Simulation summary

formula, space group, system, functional, remark, result
Hg3BeSe4, I-42m, holes, r2SCAN+SOC, "The undoped crystal's own electrons and holes change the coefficient by 10 μV/K or more up to 10¹⁹ per cm³ at 600 K and up to 10¹⁹ at 900 K, and the second set's often at heavier doping and lower temperature too. Those values, of which some even have their sign reversed, hang on the gap, and on giving electrons and holes the same relaxation time. r2SCAN usually makes a gap too narrow. HSE06 gives these bands a gap of 0.71 eV", thermoelectric power at 900 K and a carrier density of 1e+18 cm⁻³ -117 μV/K; thermoelectric power at 900 K and a carrier density of 1e+19 cm⁻³ 115 μV/K; thermoelectric power at 900 K and a carrier density of 1e+20 cm⁻³ 288 μV/K; thermoelectric power at 900 K and a carrier density of 1e+21 cm⁻³ 141 μV/K
lizardite-1T (Mg3Si2O9H4), -, holes, HSE06+SOC, -, thermoelectric power at 900 K and a carrier density of 1e+18 cm⁻³ 842 μV/K; thermoelectric power at 900 K and a carrier density of 1e+19 cm⁻³ 644 μV/K; thermoelectric power at 900 K and a carrier density of 1e+20 cm⁻³ 445 μV/K; thermoelectric power at 900 K and a carrier density of 1e+21 cm⁻³ 246 μV/K
cryolite-type GaNa3F6, -, electrons, r2SCAN+SOC, -, thermoelectric power at 900 K and a carrier density of 1e+18 cm⁻³ -564 μV/K; thermoelectric power at 900 K and a carrier density of 1e+19 cm⁻³ -367 μV/K; thermoelectric power at 900 K and a carrier density of 1e+20 cm⁻³ -181 μV/K
rock-salt MgSe, "Fm-3m, cubic", holes, r2SCAN+SOC, -, thermoelectric power at 900 K and a carrier density of 1e+18 cm⁻³ 738 μV/K; thermoelectric power at 900 K and a carrier density of 1e+19 cm⁻³ 540 μV/K; thermoelectric power at 900 K and a carrier density of 1e+20 cm⁻³ 345 μV/K; thermoelectric power at 900 K and a carrier density of 1e+21 cm⁻³ 172 μV/K
WScYO6, "P-31c, trigonal", holes, r2SCAN+SOC, -, thermoelectric power at 900 K and a carrier density of 1e+18 cm⁻³ 882 μV/K; thermoelectric power at 900 K and a carrier density of 1e+19 cm⁻³ 683 μV/K; thermoelectric power at 900 K and a carrier density of 1e+20 cm⁻³ 485 μV/K; thermoelectric power at 900 K and a carrier density of 1e+21 cm⁻³ 286 μV/K
β-Ca3N2, -, holes, r2SCAN+SOC, "The undoped crystal's own electrons and holes change the coefficient by 10 μV/K or more up to 10¹⁸ per cm³ at 900 K, and the second set's often at heavier doping and lower temperature too. Those values hang on the gap, and on giving electrons and holes the same relaxation time. r2SCAN usually makes a gap too narrow. HSE06 gives these bands a gap of 1.72 eV", thermoelectric power at 900 K and a carrier density of 1e+18 cm⁻³ 635 μV/K; thermoelectric power at 900 K and a carrier density of 1e+19 cm⁻³ 654 μV/K; thermoelectric power at 900 K and a carrier density of 1e+20 cm⁻³ 459 μV/K; thermoelectric power at 900 K and a carrier density of 1e+21 cm⁻³ 261 μV/K
BiAuCa, "F-43m, cubic", electrons, r2SCAN+SOC, "The undoped crystal's own electrons and holes change the coefficient by 10 μV/K or more up to 10²⁰ per cm³ at 300 K, up to 10²⁰ at 600 K and up to 10²¹ at 900 K, and the second set's often at heavier doping and lower temperature too. Those values hang on the overlap, and on giving electrons and holes the same relaxation time. r2SCAN can close a real gap. HSE06 gives these bands no gap", thermoelectric power at 900 K and a carrier density of 1e+18 cm⁻³ -68 μV/K; thermoelectric power at 900 K and a carrier density of 1e+19 cm⁻³ -68 μV/K; thermoelectric power at 900 K and a carrier density of 1e+20 cm⁻³ -69 μV/K; thermoelectric power at 900 K and a carrier density of 1e+21 cm⁻³ -57 μV/K
Sr4PtTi3O12, P4/m, holes, r2SCAN+SOC, "The undoped crystal's own electrons and holes change the coefficient by 10 μV/K or more up to 10¹⁸ per cm³ at 900 K, and the second set's often at heavier doping and lower temperature too. Those values hang on the gap, and on giving electrons and holes the same relaxation time. r2SCAN usually makes a gap too narrow. HSE06 gives these bands a gap of 2.66 eV", thermoelectric power at 900 K and a carrier density of 1e+18 cm⁻³ 729 μV/K; thermoelectric power at 900 K and a carrier density of 1e+19 cm⁻³ 547 μV/K; thermoelectric power at 900 K and a carrier density of 1e+20 cm⁻³ 349 μV/K; thermoelectric power at 900 K and a carrier density of 1e+21 cm⁻³ 146 μV/K
Sc2CaS4, "Pnma, orthorhombic", electrons, r2SCAN+SOC, -, thermoelectric power at 900 K and a carrier density of 1e+18 cm⁻³ -630 μV/K; thermoelectric power at 900 K and a carrier density of 1e+19 cm⁻³ -432 μV/K; thermoelectric power at 900 K and a carrier density of 1e+20 cm⁻³ -243 μV/K; thermoelectric power at 900 K and a carrier density of 1e+21 cm⁻³ -109 μV/K
orthorhombic SiAs2, -, electrons, HSE06+SOC, -, thermoelectric power at 900 K and a carrier density of 1e+18 cm⁻³ -682 μV/K; thermoelectric power at 900 K and a carrier density of 1e+19 cm⁻³ -485 μV/K; thermoelectric power at 900 K and a carrier density of 1e+20 cm⁻³ -296 μV/K; thermoelectric power at 900 K and a carrier density of 1e+21 cm⁻³ -138 μV/K
Bi2LaLi3, "P-3m1, trigonal", electrons, HSE06+SOC, -, thermoelectric power at 900 K and a carrier density of 1e+18 cm⁻³ -11 μV/K; thermoelectric power at 900 K and a carrier density of 1e+19 cm⁻³ -15 μV/K; thermoelectric power at 900 K and a carrier density of 1e+20 cm⁻³ -50 μV/K; thermoelectric power at 900 K and a carrier density of 1e+21 cm⁻³ -98 μV/K
SnS2, "Fd-3m, cubic", electrons, r2SCAN+SOC, -, thermoelectric power at 900 K and a carrier density of 1e+18 cm⁻³ -631 μV/K; thermoelectric power at 900 K and a carrier density of 1e+19 cm⁻³ -434 μV/K; thermoelectric power at 900 K and a carrier density of 1e+20 cm⁻³ -241 μV/K; thermoelectric power at 900 K and a carrier density of 1e+21 cm⁻³ -86 μV/K
Ag3PO4, "C2/c, monoclinic", holes, r2SCAN+SOC, "The undoped crystal's own electrons and holes change the coefficient by 10 μV/K or more up to 10¹⁸ per cm³ at 600 K and up to 10¹⁹ at 900 K, and the second set's often at heavier doping and lower temperature too. Those values, of which some even have their sign reversed, hang on the gap, and on giving electrons and holes the same relaxation time. r2SCAN usually makes a gap too narrow. HSE06 gives these bands a gap of 1.76 eV", thermoelectric power at 900 K and a carrier density of 1e+18 cm⁻³ -201 μV/K; thermoelectric power at 900 K and a carrier density of 1e+19 cm⁻³ 412 μV/K; thermoelectric power at 900 K and a carrier density of 1e+20 cm⁻³ 352 μV/K; thermoelectric power at 900 K and a carrier density of 1e+21 cm⁻³ 160 μV/K
NaBr·2H2O, "P2_1/c, monoclinic", holes, r2SCAN+SOC, "The holes are so heavy that they may hop rather than move in bands, which the calculation assumes", thermoelectric power at 900 K and a carrier density of 1e+18 cm⁻³ 840 μV/K; thermoelectric power at 900 K and a carrier density of 1e+19 cm⁻³ 641 μV/K; thermoelectric power at 900 K and a carrier density of 1e+20 cm⁻³ 443 μV/K; thermoelectric power at 900 K and a carrier density of 1e+21 cm⁻³ 245 μV/K
orthorhombic perovskite TiCaO3, -, holes, HSE06+SOC, -, thermoelectric power at 900 K and a carrier density of 1e+18 cm⁻³ 907 μV/K; thermoelectric power at 900 K and a carrier density of 1e+19 cm⁻³ 709 μV/K; thermoelectric power at 900 K and a carrier density of 1e+20 cm⁻³ 511 μV/K; thermoelectric power at 900 K and a carrier density of 1e+21 cm⁻³ 315 μV/K
ThBaBr6, "Pmma, orthorhombic", electrons, r2SCAN+SOC, "The electrons are so heavy that they may hop rather than move in bands, which the calculation assumes", thermoelectric power at 900 K and a carrier density of 1e+18 cm⁻³ -825 μV/K; thermoelectric power at 900 K and a carrier density of 1e+19 cm⁻³ -627 μV/K; thermoelectric power at 900 K and a carrier density of 1e+20 cm⁻³ -429 μV/K; thermoelectric power at 900 K and a carrier density of 1e+21 cm⁻³ -232 μV/K
K2Se2, P-62m, electrons, r2SCAN+SOC, "The undoped crystal's own electrons and holes change the coefficient by 10 μV/K or more up to 10¹⁸ per cm³ at 900 K, and the second set's often at heavier doping and lower temperature too. Those values hang on the gap, and on giving electrons and holes the same relaxation time. r2SCAN usually makes a gap too narrow. HSE06 gives these bands a gap of 1.54 eV", thermoelectric power at 900 K and a carrier density of 1e+18 cm⁻³ -588 μV/K; thermoelectric power at 900 K and a carrier density of 1e+19 cm⁻³ -497 μV/K; thermoelectric power at 900 K and a carrier density of 1e+20 cm⁻³ -306 μV/K; thermoelectric power at 900 K and a carrier density of 1e+21 cm⁻³ -129 μV/K
Ga2Ba3Ge4O14, "P321, trigonal", holes, HSE06+SOC, "The holes are so heavy that they may hop rather than move in bands, which the calculation assumes", thermoelectric power at 900 K and a carrier density of 1e+18 cm⁻³ 831 μV/K; thermoelectric power at 900 K and a carrier density of 1e+19 cm⁻³ 632 μV/K; thermoelectric power at 900 K and a carrier density of 1e+20 cm⁻³ 434 μV/K; thermoelectric power at 900 K and a carrier density of 1e+21 cm⁻³ 234 μV/K
CuK2As, "Cmcm, orthorhombic", holes, r2SCAN+SOC, "The undoped crystal's own electrons and holes change the coefficient by 10 μV/K or more up to 10¹⁸ per cm³ at 900 K, and the second set's often at heavier doping and lower temperature too. Those values hang on the gap, and on giving electrons and holes the same relaxation time. r2SCAN usually makes a gap too narrow. HSE06 gives these bands a gap of 1.87 eV", thermoelectric power at 900 K and a carrier density of 1e+18 cm⁻³ 772 μV/K; thermoelectric power at 900 K and a carrier density of 1e+19 cm⁻³ 604 μV/K; thermoelectric power at 900 K and a carrier density of 1e+20 cm⁻³ 406 μV/K; thermoelectric power at 900 K and a carrier density of 1e+21 cm⁻³ 213 μV/K
Ag3AsO4, "P-43n, cubic", holes, r2SCAN+SOC, "The undoped crystal's own electrons and holes change the coefficient by 10 μV/K or more up to 10²⁰ per cm³ at 300 K, up to 10²⁰ at 600 K and up to 10²¹ at 900 K, and the second set's often at heavier doping and lower temperature too. Those values, of which some even have their sign reversed, hang on the gap, and on giving electrons and holes the same relaxation time. r2SCAN usually makes a gap too narrow. HSE06 gives these bands a gap of 1.23 eV", thermoelectric power at 900 K and a carrier density of 1e+18 cm⁻³ -88 μV/K; thermoelectric power at 900 K and a carrier density of 1e+19 cm⁻³ -85 μV/K; thermoelectric power at 900 K and a carrier density of 1e+20 cm⁻³ -40 μV/K; thermoelectric power at 900 K and a carrier density of 1e+21 cm⁻³ 157 μV/K
Sn7GeO16, "Immm, orthorhombic", electrons, r2SCAN+SOC, -, thermoelectric power at 900 K and a carrier density of 1e+18 cm⁻³ -445 μV/K; thermoelectric power at 900 K and a carrier density of 1e+19 cm⁻³ -252 μV/K; thermoelectric power at 900 K and a carrier density of 1e+20 cm⁻³ -94 μV/K
Ca3MgSe4, P4/mmm, holes, HSE06+SOC, -, thermoelectric power at 900 K and a carrier density of 1e+18 cm⁻³ 632 μV/K; thermoelectric power at 900 K and a carrier density of 1e+19 cm⁻³ 434 μV/K; thermoelectric power at 900 K and a carrier density of 1e+20 cm⁻³ 242 μV/K; thermoelectric power at 900 K and a carrier density of 1e+21 cm⁻³ 89 μV/K
Zn2OSe, I-42d, electrons, r2SCAN+SOC, -, thermoelectric power at 900 K and a carrier density of 1e+18 cm⁻³ -386 μV/K; thermoelectric power at 900 K and a carrier density of 1e+19 cm⁻³ -200 μV/K; thermoelectric power at 900 K and a carrier density of 1e+20 cm⁻³ -70 μV/K
NaTl-type GaLi, -, holes, r2SCAN+SOC, "The undoped crystal's own electrons and holes change the coefficient by 10 μV/K or more up to 10²⁰ per cm³ at 300 K, up to 10²⁰ at 600 K and up to 10²⁰ at 900 K, and the second set's often at heavier doping and lower temperature too. Those values, of which some even have their sign reversed, hang on the overlap, and on giving electrons and holes the same relaxation time. r2SCAN can close a real gap. HSE06 gives these bands no gap", thermoelectric power at 900 K and a carrier density of 1e+18 cm⁻³ -11 μV/K; thermoelectric power at 900 K and a carrier density of 1e+19 cm⁻³ -10 μV/K; thermoelectric power at 900 K and a carrier density of 1e+20 cm⁻³ 0 μV/K; thermoelectric power at 900 K and a carrier density of 1e+21 cm⁻³ 37 μV/K
titanite-type CaGe2O5, "C2/c, monoclinic", holes, HSE06+SOC, -, thermoelectric power at 900 K and a carrier density of 1e+18 cm⁻³ 814 μV/K; thermoelectric power at 900 K and a carrier density of 1e+19 cm⁻³ 615 μV/K; thermoelectric power at 900 K and a carrier density of 1e+20 cm⁻³ 417 μV/K; thermoelectric power at 900 K and a carrier density of 1e+21 cm⁻³ 218 μV/K
CuHgInTe3, Cm, holes, r2SCAN+SOC, "The undoped crystal's own electrons and holes change the coefficient by 10 μV/K or more up to 10¹⁹ per cm³ at 300 K, up to 10¹⁹ at 600 K and up to 10²⁰ at 900 K, and the second set's often at heavier doping and lower temperature too. Those values, of which some even have their sign reversed, hang on the gap, and on giving electrons and holes the same relaxation time. r2SCAN usually makes a gap too narrow. HSE06 gives these bands a gap of 0.34 eV", thermoelectric power at 900 K and a carrier density of 1e+18 cm⁻³ -67 μV/K; thermoelectric power at 900 K and a carrier density of 1e+19 cm⁻³ 8 μV/K; thermoelectric power at 900 K and a carrier density of 1e+20 cm⁻³ 197 μV/K; thermoelectric power at 900 K and a carrier density of 1e+21 cm⁻³ 91 μV/K
AuSbF6, Fm-3m, holes, HSE06+SOC, -, thermoelectric power at 900 K and a carrier density of 1e+18 cm⁻³ 843 μV/K; thermoelectric power at 900 K and a carrier density of 1e+19 cm⁻³ 646 μV/K; thermoelectric power at 900 K and a carrier density of 1e+20 cm⁻³ 447 μV/K; thermoelectric power at 900 K and a carrier density of 1e+21 cm⁻³ 247 μV/K
elpasolite-type AlNaRb2F6, -, holes, r2SCAN+SOC, "The holes are so heavy that they may hop rather than move in bands, which the calculation assumes", thermoelectric power at 900 K and a carrier density of 1e+18 cm⁻³ 908 μV/K; thermoelectric power at 900 K and a carrier density of 1e+19 cm⁻³ 710 μV/K; thermoelectric power at 900 K and a carrier density of 1e+20 cm⁻³ 512 μV/K; thermoelectric power at 900 K and a carrier density of 1e+21 cm⁻³ 312 μV/K
Zn3BeTe4, P-43m, electrons, HSE06+SOC, -, thermoelectric power at 900 K and a carrier density of 1e+18 cm⁻³ -687 μV/K; thermoelectric power at 900 K and a carrier density of 1e+19 cm⁻³ -490 μV/K; thermoelectric power at 900 K and a carrier density of 1e+20 cm⁻³ -300 μV/K; thermoelectric power at 900 K and a carrier density of 1e+21 cm⁻³ -142 μV/K
NdOBr, "P4/nmm, tetragonal", holes, HSE06, -, thermoelectric power at 900 K and a carrier density of 1e+18 cm⁻³ 795 μV/K; thermoelectric power at 900 K and a carrier density of 1e+19 cm⁻³ 597 μV/K; thermoelectric power at 900 K and a carrier density of 1e+20 cm⁻³ 400 μV/K; thermoelectric power at 900 K and a carrier density of 1e+21 cm⁻³ 211 μV/K
Sr2ZrGeO6, Fm-3m, electrons, HSE06+SOC, -, thermoelectric power at 900 K and a carrier density of 1e+18 cm⁻³ -749 μV/K; thermoelectric power at 900 K and a carrier density of 1e+19 cm⁻³ -551 μV/K; thermoelectric power at 900 K and a carrier density of 1e+20 cm⁻³ -355 μV/K; thermoelectric power at 900 K and a carrier density of 1e+21 cm⁻³ -176 μV/K
Na3H5Se4O16, "P-1, triclinic", electrons, r2SCAN+SOC, -, thermoelectric power at 900 K and a carrier density of 1e+18 cm⁻³ -580 μV/K; thermoelectric power at 900 K and a carrier density of 1e+19 cm⁻³ -383 μV/K; thermoelectric power at 900 K and a carrier density of 1e+20 cm⁻³ -195 μV/K; thermoelectric power at 900 K and a carrier density of 1e+21 cm⁻³ -53 μV/K